Formula & System & Functional & Remark & Mean nearest-neighbor distance of B [Å] & Displacement of B from the lattice site [Å] & Mean nearest-neighbor distance of the replaced atom in the undoped host [Å] \\
\hline
3C-SiC:B (F-43m, [B] = 1.5×10²¹ cm⁻³, 3.12% of Si sites) & periodic dopant array, charge state q = 0, cell fixed to the undoped r2SCAN lattice, local symmetry -43m & DFT-r2SCAN & not checked against measurements & 1.769 & 0.00 & 1.887 \\